Computed values

LDA run on Pt7NiGe2Si6 (space group Pm), +0.8% uniaxial strain along [100] finished: longest Ni–neighbour distance in the first coordination sphere = 2.861 angstrom, ⟨ε_⊥⟩ = -0.267 %
PBE run on Fe1 Mn1 Ni2 (space group Pmmm, orthorhombic) finished: longest Ni–neighbour distance in the first coordination sphere = 2.684 angstrom
PBEsol run on Ge1 Ni2 Si1 (space group Pmm2, orthorhombic), +0.8% uniaxial strain along [001] finished: longest Ni–neighbour distance in the first coordination sphere = 2.701 angstrom, ⟨ε_⊥⟩ = -0.241 %
PBEsol run on Mg1 Ni2 P1 (space group Pnma, orthorhombic) finished: longest Ni–neighbour distance in the first coordination sphere = 2.827 angstrom
PBEsol run on PtNi3Ge4 (space group Pm), +2.25% biaxial strain in the (100) plane finished: longest Ni–neighbour distance in the first coordination sphere = 2.947 angstrom, strain along the (100) plane normal = -2.279 %
PBEsol run on Ni4 P4 Sr1 Zr1 (space group C2/m, monoclinic), at 3 GPa finished: longest Ni–neighbour distance in the first coordination sphere = 2.332 angstrom, relative volume variation = -1.813 %
PBE run on Ni1 Si4 Ti1 Zr2 (space group Pm, monoclinic), -4.5% biaxial strain in the (100) plane finished: longest Ni–neighbour distance in the first coordination sphere = 2.449 angstrom, strain along the (100) plane normal = 4.844 %
PBEsol run on Co1 Fe2 Ni4 Pd1 (space group Pmmm, orthorhombic), -0.75% uniaxial strain along [010] finished: longest Ni–neighbour distance in the first coordination sphere = 2.556 angstrom, ⟨ε_⊥⟩ = 0.264 %
PBEsol run on Ag2 Ni1 Sn1 (space group Pmm2, orthorhombic), +4.5% biaxial strain in the (001) plane finished: longest Ni–neighbour distance in the first coordination sphere = 3.208 angstrom, strain along the (001) plane normal = -5.460 %
PBE run on MnCoNi6 (space group Pmm2), +1.5% uniaxial strain along [001] finished: longest Ni–neighbour distance in the first coordination sphere = 2.606 angstrom, ⟨ε_⊥⟩ = -0.419 %
PBEsol run on orthorhombic NiSi (space group Pnma, orthorhombic), at 3 GPa finished: longest Ni–neighbour distance in the first coordination sphere = 2.639 angstrom, relative volume variation = -1.588 %
PBEsol run on Ge1 Ni1 Pd1 Si1 (space group Pm, monoclinic), -1% biaxial strain in the (100) plane finished: longest Ni–neighbour distance in the first coordination sphere = 2.894 angstrom, strain along the (100) plane normal = 1.017 %
PBEsol run on Mn1 Ni6 V1 (space group Pmm2, orthorhombic) finished: longest Ni–neighbour distance in the first coordination sphere = 2.514 angstrom
r2SCAN run on Cu3 Ni1 (space group Cmmm, orthorhombic), at 4.5 GPa finished: longest Ni–neighbour distance in the first coordination sphere = 2.859 angstrom, relative volume variation = -2.389 %
PBE run on NiCu7 (space group Cmmm) finished: longest Ni–neighbour distance in the first coordination sphere = 2.569 angstrom
PBEsol run on Co2PtNi (space group Cmmm) finished: longest Ni–neighbour distance in the first coordination sphere = 2.581 angstrom
PBE run on FeNiCdZn (space group Pmm2), -1.2% biaxial strain in the (001) plane finished: longest Ni–neighbour distance in the first coordination sphere = 3.010 angstrom, strain along the (001) plane normal = 1.479 %
PBEsol run on Cu3 Ni2 (space group C2/m, monoclinic), +0.75% biaxial strain in the (100) plane finished: longest Ni–neighbour distance in the first coordination sphere = 2.535 angstrom, strain along the (100) plane normal = -0.672 %
LDA run on Ni1 Pd4 Pt3 Si8 (space group Pm, monoclinic), at 3 GPa finished: longest Ni–neighbour distance in the first coordination sphere = 2.455 angstrom, relative volume variation = -1.514 %
PBEsol run on PdNiGe2 (space group Pmn21) finished: longest Ni–neighbour distance in the first coordination sphere = 2.929 angstrom
r2SCAN run on Ge2 Ni1 Ru1 (space group Pmc2₁, orthorhombic), -1.2% biaxial strain in the (001) plane finished: longest Ni–neighbour distance in the first coordination sphere = 2.470 angstrom, strain along the (001) plane normal = 1.008 %
PBE run on NiZnAl2 (space group P21/m), -2% biaxial strain in the (010) plane finished: longest Ni–neighbour distance in the first coordination sphere = 3.003 angstrom, strain along the (010) plane normal = 2.708 %
PBE run on Bi1 Ga1 Ni6 (space group Pmm2, orthorhombic), +4.5% biaxial strain in the (010) plane finished: longest Ni–neighbour distance in the first coordination sphere = 2.924 angstrom, strain along the (010) plane normal = -3.695 %
PBEsol run on Fe2 Ni3 Ru3 (space group Pmmm, orthorhombic), +2.4% uniaxial strain along [010] finished: longest Ni–neighbour distance in the first coordination sphere = 2.611 angstrom, ⟨ε_⊥⟩ = -0.834 %
PBEsol run on Fe3NiP4 (space group Pm), -1.5% uniaxial strain along [100] finished: longest Ni–neighbour distance in the first coordination sphere = 2.758 angstrom, ⟨ε_⊥⟩ = 0.392 %
PBEsol run on Ag3 Ni3 Sn2 (space group Pmm2, orthorhombic), -1% biaxial strain in the (010) plane finished: longest Ni–neighbour distance in the first coordination sphere = 3.075 angstrom, strain along the (010) plane normal = 1.391 %
PBEsol run on Ge2 Ni1 Zn1 Zr2 (space group Immm, orthorhombic), -0.8% biaxial strain in the (010) plane finished: longest Ni–neighbour distance in the first coordination sphere = 2.979 angstrom, strain along the (010) plane normal = 0.618 %
PBE run on MnFePtNi (space group Pmm2), +1% biaxial strain in the (010) plane (remark: doubtful) finished: longest Ni–neighbour distance in the first coordination sphere = 2.783 angstrom, strain along the (010) plane normal = -1.219 %
PBE run on PdNiSi2 (space group Pmn21) finished: longest Ni–neighbour distance in the first coordination sphere = 2.832 angstrom
PBEsol run on NiAl7 (space group C2/m), -2.25% biaxial strain in the (001) plane finished: longest Ni–neighbour distance in the first coordination sphere = 2.791 angstrom, strain along the (001) plane normal = 1.831 %
PBE run on PtNiGeSi (space group P21), -1.5% uniaxial strain along [100] finished: longest Ni–neighbour distance in the first coordination sphere = 3.071 angstrom, ⟨ε_⊥⟩ = 0.755 %
PBE run on Ni3 Pt1 Si4 (space group Pmc2₁, orthorhombic), +1% uniaxial strain along [100] finished: longest Ni–neighbour distance in the first coordination sphere = 2.819 angstrom, ⟨ε_⊥⟩ = -0.381 %